antipolar o-Hf$_{0.5}$Zr$_{0.5}$O$_{2}$ (Pbca) containing 6.25% Y and 6.25% Gd on a cation basis plus compensating V_O on 3.12% of the O sublattice, stress-free, one quasi-random Hf14Zr14Y2Gd2O62 cell by r²SCAN+rVV10 (remark: not checked against measurements) -> energy above the polar orthorhombic phase (Pca2_1) -2.8 meV per formula unit
clean molybdenum (110) surface, bis(ethylcyclopentadienyl)ruthenium adsorbed on a full inhibitor layer of acetylacetone (enol) (bound by Hacac → C5H7O2* + ½ H2; 3.3 per nm²), 1.54 nm² cell, gas at 10 Pa by transition-state theory on rev-vdW-DF2//r²SCAN+rVV10 (remark: not checked against measurements; with estimated vibrations) -> base-10 logarithm of the equilibrium fractional coverage of the intact adsorbate at 250 °C, without reactions -9.7
one Bi atom on a free-standing trigonal-prismatic (1H) MoS$_{2}$ monolayer missing one S atom from its upper face by rev-vdW-DF2 on r²SCAN+rVV10 geometries (remark: not checked against measurements) -> penetration barrier from above, relative to the landing site 8.20 eV, energy barrier for penetration through the sheet from below, measured from the landing site 5.65 eV
gaseous CH2(SiCl3)2, name: bis(trichlorosilyl)methane by PBE0-D3(BJ)//ωB97X-D3(BJ) (remark: not checked against measurements) -> vertical electron detachment energy of the anion 2.97 eV
the first intermediate in the aqueous cleavage of the Si-O bond of SiF2-O in the ring SiF2O(SiH2O) (a cluster model of strained SiO2) by water, 3 further explicit waters, in pure water, associative path; at this point: adduct by ωB97M-V/SMD//B3LYP-D4 -> Si-O Wiberg bond order (bond to the leaving group) 0.52, IAO charge on the central Si atom 1.98 e, leaving O atom charge (IAO) -1.04 e
β-phase Ga$_{2}$O$_{3}$ (C2/m) doped on O sites to H/(H + O) = 1.11 at.% (6.3×10²⁰ H atoms/cm³), periodic array of neutral dopants, site beside 3 Ga (1 of them tetrahedral), at the undoped r2SCAN lattice, site symmetry m by r2SCAN (remark: the same calculation in HSE06 missed its lab check; another form is close in energy, and other methods may prefer it) -> spin-orbit-induced relative change in m*$_{opt}$ of the undoped host at equivalent rigid-band electron doping 0.0 %
the gas-phase reaction cyclo[C(O)CH2CHCHCHCHCHCH] → cyclo[C(O)CH2CHCHCHCHCCH] + H by RPBE//PBE0-D3(BJ) (remark: not checked against measurements; a species has a lower, rearranged form) -> ΔH_298K of reaction 372.8 kJ mol⁻¹
TiN(111) having a complete layer of O at the next N positions with H on one O in three, as against amorphous SiO$_{2}$ with 4.1 OH/nm², initial uptake of HfCl4 after the inhibitor butylphosphonic acid (100 Pa; a full layer wherever it stays), precursor at 10 Pa by transition-state theory on rev-vdW-DF2//r²SCAN+rVV10 (no better than guessing on published processes) (remark: this method missed its lab check on sticking probabilities; first steps on ideal surfaces, not a film's selectivity; one patch of a glass that a learned potential made; the slab has a lower form; this approach missed its lab check on selectivity; uptake on SiO2 may be too high; uptake on oxidised TiN is rough) -> log₁₀ of the uptake-rate ratio of oxidized TiN to SiO$_{2}$ at 150 °C 0.0, log₁₀ of the uptake-rate ratio of oxidized TiN to SiO$_{2}$ at 250 °C 0.0, log₁₀ of the uptake-rate ratio of oxidized TiN to SiO$_{2}$ at 350 °C 0.0
amorphous In-Ga-Zn oxide (In:Ga:Zn = 2:3:1), O atom (neighbours Ga at 1.84 Å (which has 3 O), In at 2.06 Å (6 O), Zn at 2.10 Å (5 O); 3.15 Å from the defect) at an O vacancy (charge +1; the missing O was bonded to 2 In and 2 Ga; nearest metals Ga at 1.9 Å, In at 2.3 Å, Ga at 2.5 Å, In at 2.8 Å and In at 3.6 Å) by HSE06 on r²SCAN geometries (remark: a learned potential made the glass; it may ionize in a larger cell; this form is never the stable one in HSE06) -> site-projected s spin magnetisation (PAW sphere) 0.005 electrons, p-orbital spin population in the atom's PAW sphere 0.048 electrons
substitutional fluorine impurity (F_O) in an amorphous oxide of In and Zn in the atomic ratio 1:3, at an O site originally bonded to Zn at 1.97 Å, Zn at 1.99 Å, Zn at 2.06 Å, In at 2.22 Å by r2SCAN (remark: a learned potential made the glass; not checked against measurements; one site in one model) -> energy of the oxygen vacancy filling reaction with half a molecule of F$_{2}$ (defect charge 0 unfilled and +1 filled, Fermi level at the conduction band minimum, negative if favoured) -5.25 eV, energy of the oxygen vacancy filling reaction with half a molecule of F$_{2}$ (defect charge +2 unfilled and +1 filled, Fermi level at the conduction band minimum, negative if favoured) -4.42 eV
amorphous HfO$_{2}$ with 6.7 OH/nm², reaction O-H* + HfCl4 → O-HfCl3* + HCl at a full inhibitor layer of butylamine (bound by BuNH2 + OH* → C4H10N* + H2O; 4.2 per nm²), 1.19 nm² cell by optB88-vdW//r²SCAN+rVV10 (remark: not checked against measurements; from a constrained structure, not a true saddle; one patch of a glass that a learned potential made; the top may be a constrained point on the way into the layer) -> E$_{TS}$ − E(separated reactants) -0.32 eV, inhibitor-induced shift in transition-state energy (inhibited minus uninhibited surface, each at its best site) 1.17 eV
C$_{2}$H$_{2}$ on C-precovered Ir(111) (3.9 C/nm²), 1.03 nm² cell by RPBE//rev-vdW-DF2 (remark: the same calculation in rev-vdW-DF2 missed its lab check on clean surfaces; the search may have missed a lower arrangement of the layer) -> adsorption energy ΔE$_{ads}$ (exothermic negative) -1.75 eV, ΔE$_{ads}$ relative to the clean surface (positive = weaker adsorption) 0.56 eV
titanium silicide (TiSi$_{2}$) (No. 70), vacancy-mediated migration of platinum, on Si's site, paired with a vacancy of Si, axes a < b < c, rich limits set by the pure elements or spontaneous vacancies, ignoring other compounds by optB86b-vdW on r²SCAN geometries (remark: the same calculation in r2SCAN missed its lab check; an upper bound; diffusion in real samples may be far faster) -> E$_{a}$ for diffusion, equilibrium c$_{v}$, Ti-rich 1.94 eV, E$_{a}$ for diffusion, equilibrium c$_{v}$, Si-rich 2.76 eV
non-crystalline In–Ga–Zn oxide with [In]:[Ga]:[Zn] = 3:1:1, metal with a share of the trapped electrons at interstitial H (charge -1; with two electrons trapped on metals) by HSE06 on r²SCAN geometries (remark: such values missed their lab check; a learned potential made the glass; most sites may ionize in a larger cell; some sites include a lasting rearrangement of the glass; most sites are probably less stable than at charge +1) -> mean absolute ⁷¹Ga quadrupolar coupling constant C_Q over 5 sites where that atom is Ga 23.8 MHz, smallest magnitude of the ⁷¹Ga quadrupole coupling constant C_Q over 5 sites where the metal is Ga 11.5 MHz, upper end of the range of unsigned ⁷¹Ga quadrupole couplings C_Q at 5 such gallium sites 40.8 MHz, SD (1σ) of absolute ⁷¹Ga C_Q values (5 Ga sites) 12.0 MHz
yttrium platinum silicide (YPt$_{2}$Si$_{2}$) (No. 129), r2SCAN structure by HSE06 + Boltzmann transport with a constant mean free path (remark: the same calculation in r2SCAN missed its lab check) -> effective carrier density derived from the magnitude of the averaged Hall coefficient at 295 K 5.31 ×10²² cm⁻³, μ$_{H}$(295 K) per nm of mean free path 0.957 cm2/V·s
amorphous In-W oxide (In:W = 14:1) by r2SCAN (remark: a learned potential made the glass; not checked against measurements) -> percentage of O atoms with coordination number 2 5 %, percentage of O atoms with coordination number 3 36 %, percentage of O atoms with coordination number 4 58 %, percentage of O atoms with coordination number 5 1 %